First-principles data

When MgTa2O6 (P42/mnm) is calculated with r²SCAN, the r2SCAN phonon thermal conductivity in the a direction at 300 K from Boltzmann transport theory is 7.05 W/mK, the κ_L along b at 300 K (r2SCAN, phonon BTE) is 7.05 W/mK, the κ_ph ∥ c (300 K, BTE, r2SCAN) is 6.26 W/mK, the phonon MFP at 50% of cumulative κ_L at 300 K from the Boltzmann transport equation with r2SCAN is 25.2 nm, the lattice contribution to the thermal conductivity at 300 K (directional average, single isotope per element, r2SCAN + BTE) is 6.81 W/mK and the fractional four-phonon contribution to the inverse lifetime of heat-carrying phonons at 300 K from Boltzmann transport theory at the r2SCAN level is 12.0 %.
When AlCrO8W2 (P2/c) is calculated with r2SCAN+U, the r2SCAN+U BTE phonon MFP at 50% thermal conductivity accumulation at 300 K is 60.8 nm and the Γ_4ph/Γ_total of heat-carrying phonons at 300 K (r2SCAN+U, BTE) is 3.2 %.
We ran r2SCAN with independent particles and HSE06's gap, at 589 nm on rhombohedral MoS2 and found that its double refraction at 589 nm (if that is longer than the direct-gap wavelength) is 2.007 and its refractive index n at 589 nm (below the direct band gap) is 4.58.
We ran GGA-PBEsol on Bi2LaMg2 (P-3m1) and found that its bulk elastic modulus is 45 GPa.
We ran HSE06, on the structure from r2SCAN+rVV10, of the electrons alone, at long wavelengths on Lu2O5Ti (Cmcm) and found that its Δn (HSE06) is 0.059 and its index of refraction calculated with HSE06 is 1.963.
We ran r²SCAN on Zn4Zr5 (I4/mmm) and found that its bulk elastic modulus is 111 GPa.
We ran a fit to the RPA's screening (on r2SCAN's bands) on Na2NbO4Rb (I-42m) and found that its inverse screening length μ is 1.31 Å⁻¹.
We ran HSE on Ag2CdS4Si (I-42m) and found that its formation energy per atom is -0.56 eV per atom.